DFT results

We ran r2SCAN0 on CsAlO2 [I4/mmm] and found that its ion-clamped dielectric constant is 2.73, its frequency of the softest optical mode at the Brillouin-zone center is 59 cm⁻¹ and its maximum phonon frequency ω_max at Γ (with NAC) is 914 cm⁻¹.

When Na2Zn2SiS5 [P21] is calculated with DFT-r2SCAN, the ion-clamped dielectric constant is 4.35, the frequency of the softest optical mode at the Brillouin-zone center is 54 cm⁻¹ and the maximum phonon frequency ω_max at Γ (with NAC) is 564 cm⁻¹.

We ran DFT-r2SCAN on monoclinic Ca2ScTaO6 [P21/m, #11] and found that its ion-clamped dielectric constant is 4.31, its frequency of the softest optical mode at the Brillouin-zone center is 85 cm⁻¹, its maximum phonon frequency ω_max at Γ (with NAC) is 828 cm⁻¹, its mean polar phonon frequency is 116 cm⁻¹ and its smallest principal static dielectric constant is 25.6.

When CaMgSn2S4 [R-3m] is calculated with DFT-r2SCAN, the ion-clamped dielectric constant is 8.25.

We ran DFT-r2SCAN on monoclinic Na2BiSbSe4 [C2, #5] and found that its ion-clamped dielectric constant is 10.14, its frequency of the softest optical mode at the Brillouin-zone center is 44 cm⁻¹, its maximum phonon frequency ω_max at Γ (with NAC) is 207 cm⁻¹ and its mean polar phonon frequency is 61 cm⁻¹.

When orthorhombic LiAlAs2 [Pca21, #29] is calculated with r2SCANh, the ion-clamped dielectric constant is 11.43, the frequency of the softest optical mode at the Brillouin-zone center is 64 cm⁻¹ and the maximum phonon frequency ω_max at Γ (with NAC) is 408 cm⁻¹.

When orthorhombic Ba3Sc2IrO9 [Immm, #71] is calculated with PBEsol+U, on the structure from r2SCAN, the ion-clamped dielectric constant is 8.21.

We ran DFT-r2SCAN on monoclinic BiAsO3 [Pc, #7] and found that its ion-clamped dielectric constant is 4.84.

We ran DFT-HSE06 on rock-salt CaTe [Fm-3m, #225] and found that its ion-clamped dielectric constant is 5.75, its frequency of the softest optical mode at the Brillouin-zone center is 155 cm⁻¹ and its maximum phonon frequency ω_max at Γ (with NAC) is 219 cm⁻¹.

When KNaNbOF5 [Pna21] is calculated with DFT-r2SCAN, the ion-clamped dielectric constant is 2.12, the frequency of the softest optical mode at the Brillouin-zone center is 45 cm⁻¹, the maximum phonon frequency ω_max at Γ (with NAC) is 959 cm⁻¹ and the mean polar phonon frequency is 151 cm⁻¹.

We ran HSE06+D3 on rhombohedral Te2Se [R3m, #160] and found that its ion-clamped dielectric constant is 24.68, its frequency of the softest optical mode at the Brillouin-zone center is 67 cm⁻¹ and its maximum phonon frequency ω_max at Γ (with NAC) is 221 cm⁻¹.

When rhombohedral Mg4Si3As6Te [R3, #146] is calculated with r2SCANh, the ion-clamped dielectric constant is 7.93, the frequency of the softest optical mode at the Brillouin-zone center is 70 cm⁻¹ and the maximum phonon frequency ω_max at Γ (with NAC) is 410 cm⁻¹.

We ran r2SCANh on orthorhombic ZnAlON [I212121, #24] and found that its ion-clamped dielectric constant is 4.05, its frequency of the softest optical mode at the Brillouin-zone center is 165 cm⁻¹ and its maximum phonon frequency ω_max at Γ (with NAC) is 886 cm⁻¹.

When FeSbO4 [Cmmm] is calculated with HSE06, on the structure from r2SCAN+U, the ion-clamped dielectric constant is 4.66.

When cubic LiAlO2 [Ia-3d, #230] is calculated with DFT-r2SCAN, the ion-clamped dielectric constant is 2.35, the wavenumber of the softest optical phonon is 116 cm⁻¹, the maximum phonon frequency ω_max at Γ (with NAC) is 952 cm⁻¹ and the polar coupling factor 1/ε(∞) − 1/ε(0) is 0.211.

We ran HSE06, on the structure from r2SCAN+U on MnTiGeO5 [P-1] and found that its ion-clamped dielectric constant is 4.16.